Calculated properties

Ni segregated at the Σ3 (111)[11̄0] symmetric tilt grain boundary in fcc Cu (one impurity atom per 0.66 nm²) was studied in RPBE (remark: the same calculation in r2SCAN missed its lab check), where its energy change on moving the solute from a substitutional site in bulk Cu to the most stable segregation site equals 0.01 eV.